According to hybrid DFT (HSE06), a Zn_Si center in 4H-SiC (P63mc) (4H polytype, charge -1, spin 1/2, on the hexagonal site of Si, about Cs symmetry, nucleus: Zn with 4 C at 2.00 to 2.17 Å, part of the defect, 2.17 Å from the atom with the most spin) (remark: the isotropic part lacks core polarization) has an a_iso(⁶⁷Zn) of -36.9 MHz and a ⁶⁷Zn anisotropic hyperfine constant b (A∥ = a + 2b) of 10.9 MHz.